First-principles data

Calculations on the tetragonal Al2VTi (110) surface (P4/mmm) (thickness t = 5.8 Å) with LDA (remark: doubtful: it includes the strain energy of another functional's geometry) yield a surface energy of 2.1 J/m2.
With PBEsol, we obtain for the orthorhombic VLiRb2S4 (010) surface (Fddd) (thickness t = 16.3 Å) a surface energy of 0.2 J/m2.
With HSE06, we obtain for the monoclinic SrP2 (001) surface (P21/c) (thickness t = 8.9 Å) (remark: doubtful: it includes the strain energy of another functional's geometry) a surface energy of 0.7 J/m2.
With SCAN+rVV10, we obtain for the rhombohedral Pd6Ca8Sr (0001) surface (R-3) (thickness t = 12.0 Å) (remark: doubtful: it includes the strain energy of another functional's geometry) a surface energy of 0.6 J/m2.
With HSE12s, we obtain for the orthorhombic Pt2WGe3 (110) surface (Pmc21) (thickness t = 10.1 Å) (remark: doubtful: it includes the strain energy of another functional's geometry) a surface energy of 1.7 J/m2.
Calculations on the hexagonal Ga2Au2HfBa (11-20) surface (P-6m2) (thickness t = 8.9 Å) with WC (remark: doubtful: it includes the strain energy of another functional's geometry) yield a surface energy of 1.4 J/m2.
Calculations on the rhombohedral Ag3Pt (11-20) surface (R-3m) (thickness t = 7.0 Å) with HISS (remark: doubtful: it includes the strain energy of another functional's geometry) yield a surface energy of 1.2 J/m2.
Calculations on the tetragonal CoIr4 (110) surface (I4/m) (thickness t = 12.6 Å) with r²SCAN (remark: doubtful: it includes the strain energy of another functional's geometry) yield a surface energy of 3.2 J/m2.
Calculations on the tetragonal Ga2Ca2Sr (100) surface (I4/mmm) (thickness t = 14.5 Å) with vdW-DF (remark: doubtful: it includes the strain energy of another functional's geometry) yield a surface energy of 0.7 J/m2.
Calculations on the trigonal CaBaLi2P2 (11-20) surface (P-3m1) (thickness t = 11.0 Å) with SCAN+rVV10 (remark: doubtful: it includes the strain energy of another functional's geometry) yield a surface energy of 0.9 J/m2.
With WC, we obtain for the rhombohedral KAsF6 (11-20) surface (R-3m) (thickness t = 7.5 Å) a surface energy of 0.1 J/m2.
With PET-OMat-S (machine-learned potential), we obtain for the orthorhombic AlGa2Mn3 (100) surface (Cmmm) (thickness t = 5.7 Å) a surface energy of 1.5 J/m2.